Calculated properties

Crystal	Case	Theory	Remark	Et − Ev (+2/+1), a-Si3N4 [eV]	Et − Ev (+1/0), a-Si3N4 [eV]
an N dangling bond (backed by two Si) with S in place of the N near the interface of SiO2 on Si3N4	6.0 Å into the amorphous Si3N4 from interface 2	HSE	one site in one model; the glass itself may hold the carrier; this method missed its lab check	0.07	0.21